When a neutral B interstitial (B_i) in Ta5NbC6 (P-3m1, no. 164) (48-atom cell, chemical potentials of the pure elements) is calculated with BLYP (remark: doubtful: it includes the strain energy of another functional's geometry), the E_f is 4.18 eV.

We ran MACE-MPA-0+D3(BJ) (machine-learned potential) on a neutral Se vacancy (V_Se) (6-fold site) in Ca2Al2Se5 (P-3m1, no. 164) (36-atom cell, chemical potentials of the pure elements) and found that its E_f is 3.60 eV.

When a neutral Mo vacancy in V5Mo (P-3m1) (36-atom cell, V-rich) is calculated with PBEsol, the E_f is 3.08 eV.

When neutral interstitial Mn (Mn_i) in K3MnH5 (I4/mcm, no. 140) (36-atom cell, chemical potentials of the pure elements) is calculated with AM05 (remark: not the ground state; doubtful: it includes the strain energy of another functional's geometry), the E_f is 1.87 eV.